{"formula": "CoNiAg", "sg": "No. 107", "xc": "PET-OMat-S (machine-learned potential)", "remark": "without LO-TO splitting", "top zone-centre optical mode [1/cm]": 251}
{"formula": "Na3Mg2BiO6", "sg": "No. 12", "xc": "HSE06", "remark": "without LO-TO splitting", "top zone-centre optical mode [1/cm]": 589}